First-principles data

ThZr5Ni2 (space group Amm2) by anisotropic Eliashberg theory in r2SCAN → Tc (anisotropic Eliashberg, r2SCAN) 9.6 K
Nb₂W₃Mo₄ (space group P3̄m1) by anisotropic Eliashberg theory in r2SCAN → Tc (anisotropic Eliashberg, r2SCAN) 0.0 K
Pd₅Te (space group C2/m) by anisotropic Eliashberg theory in r2SCAN → Tc (anisotropic Eliashberg, r2SCAN) 0.0 K; vs experiment: Pd5Te (phase not stated): superconducting temperature 0.4 K